We ran r²SCAN+rVV10 on Hg₁₂Li (Im-3, #204) and found that its calculated density is 12.89 g/cc, its E_coh per atom is 0.88 eV atom⁻¹ and its Fermi-level density of states is 0.24 per eV per atom.
When AuTa₂ (P4₂/mnm, #136) is calculated with DFT (r2SCAN), the mean energy for a set of vacant lattice sites is 2.11 eV.
When Zn₃CuPd (Pnma, #62) is calculated with DFT (r2SCAN), the atomic volume is 13.4 A^3/atom.
When Ga₂Ti₃C₂ (P-3m1, #164) is calculated with DFT (r2SCAN), the atomic volume is 13.5 A^3/atom.
We ran DFT (r2SCAN) on La2NiGaSi2 (Imm2) and found that its calculated density is 5.94 g/cc, its energy relative to competing phases is 43 meV atom⁻¹, its E_coh per atom is 4.91 eV atom⁻¹ and its Fermi-level density of states is 0.49 per eV per atom.
We ran r²SCAN+rVV10 on a (012) slab of GaCsP (Immm, #71) and found that its electron work function is 3.02 eV.
We ran HSE06+D3 on In₂CdSiSb₄ (I-42m, #121) and found that its atomic volume is 31.0 A^3/atom.
We ran DFT (r2SCAN) on Ba8Sr7MoO4(O2)14 (P1) and found that its calculated band gap is 1.03 eV.